Formula; Symmetry; Case; Method; Remark; Result
LuPtSn; P-62m; -; DFT (PBEsol); -; near-Fermi-level density of states (DOS, window half-width ≈ 0.2 eV) 0.334 states/eV per atom
Pb2NbTiO6; P4/mmm; +3.6% biaxial strain in the (110) plane, other dimensions held; DFT-LDA; doubtful: the k-mesh, or the interpolation on it, may be too coarse; near-Fermi-level density of states (DOS, window half-width ≈ 0.2 eV) 0.257 states/eV per atom
MgMo4Al; C2/m; +1.2% biaxial strain in the (001) plane; DFT (PBE); -; near-Fermi-level density of states (DOS, window half-width ≈ 0.2 eV) 0.777 states/eV per atom
Pd2Ga; P-62m; on the lattice of Ag2Ga; r2SCAN meta-GGA; -; near-Fermi-level density of states (DOS, window half-width ≈ 0.2 eV) 0.439 states/eV per atom
Ruddlesden-Popper Sr2MoO4; -; -; SCAN; -; near-Fermi-level density of states (DOS, window half-width ≈ 0.2 eV) 0.337 states/eV per atom
AuIn2Sn2; C2/c; -; DFT (PBE); -; near-Fermi-level density of states (DOS, window half-width ≈ 0.2 eV) 0.476 states/eV per atom
ordered Sn0.5Si0.125Ge0.375; P3m1; +3% biaxial strain in the (0001) plane, other dimensions held; LAK; -; near-Fermi-level density of states (DOS, window half-width ≈ 0.2 eV) 0.072 states/eV per atom
FeCoPt2; F-43m; -; DFT (PBE); -; "near-Fermi-level density of states (DOS, window half-width ≈ 0.2 eV) 1.048 states/eV per atom; average electron speed at the Fermi level 2.670 10⁵ m/s; spin polarisation near the Fermi level -49.82 %; maximum spin magnetic moment on a single atom 3.040 μ_B"
Ta2WCN2; Pm; +1.2% biaxial strain in the (010) plane; DFT-LDA; -; near-Fermi-level density of states (DOS, window half-width ≈ 0.2 eV) 0.149 states/eV per atom
GeBiGaS4; I-4m2; at 1.5 GPa; LAK; -; near-Fermi-level density of states (DOS, window half-width ≈ 0.2 eV) 0.063 states/eV per atom
HfWS2Se2; -; sheet; DFT (PBEsol); -; near-Fermi-level density of states (DOS, window half-width ≈ 0.2 eV) 0.584 states/eV per atom
TiCo2Al2; I4mm; -; DFT (PBE); -; near-Fermi-level density of states (DOS, window half-width ≈ 0.2 eV) 0.712 states/eV per atom
PbCu2; I4/mmm; -; DFT (PBE); -; "near-Fermi-level density of states (DOS, window half-width ≈ 0.2 eV) 0.401 states/eV per atom; average electron speed at the Fermi level 9.279 10⁵ m/s"
A15 V3Ge; Pm-3n; -; WC; -; near-Fermi-level density of states (DOS, window half-width ≈ 0.2 eV) 1.470 states/eV per atom
SnSeTe; -; sheet; DFT (PBEsol); -; near-Fermi-level density of states (DOS, window half-width ≈ 0.2 eV) 0.626 states/eV per atom
Co3Al5; Pm; -; DFT (PBEsol); -; near-Fermi-level density of states (DOS, window half-width ≈ 0.2 eV) 0.641 states/eV per atom